Task: estimate the PBEsol result for In5P2As3 in #160 (+1.5% (11-20) biaxial strain, out-of-plane dimension fixed).
Answer: energy relative to the unstrained cell 5.099 meV/atom and mean in-plane stress, positive in tension 1.977 GPa

Task: estimate the PET-OMat-S (machine-learned potential) result for ilmenite-type MnNiO3 (+1.5% [1-100] uniaxial strain) (remark: not the ground state).
Answer: energy relative to the unstrained cell 1.615 meV/atom and uniaxial stress, positive in tension 3.510 GPa

Task: estimate the MACE-MPA-0 (machine-learned potential) result for Sn3CGe2 in #119 (+2.25% (001) biaxial strain, out-of-plane dimension fixed).
Answer: energy relative to the unstrained cell 10.64 meV/atom and mean in-plane stress, positive in tension 2.934 GPa

Task: estimate the rev-vdW-DF2 result for beta-InI3 ((001) in-plane biaxial strain of +1.5%).
Answer: energy relative to the unstrained cell 0.684 meV/atom and mean in-plane stress, positive in tension 0.168 GPa

Q: What does PBEsol give for GeSiO4 in #113 (under uniaxial strain of +1.5% in the [001] direction, other dimensions fixed)?
A: The energy relative to the unstrained cell is 3.380 meV/atom and the uniaxial stress, positive in tension is 8.838 GPa.

Task: estimate the LDA result for tetradymite-type Sb2SeTe2 in R-3m (-1% biaxial strain in the (0001) plane).
Answer: energy relative to the unstrained cell 1.705 meV/atom and mean in-plane stress, positive in tension -0.903 GPa

Q: What does PBEsol give for Fe3PdN in Pm-3m (+3% biaxial strain in the (001) plane) (remark: doubtful)?
A: The energy relative to the unstrained cell is 22.32 meV/atom.

Q: What does PBEsol give for trigonal LiNbO3 (-1.5% (10-10) biaxial strain, out-of-plane dimension fixed)?
A: The energy relative to the unstrained cell is 5.034 meV/atom and the mean in-plane stress, positive in tension is -4.689 GPa.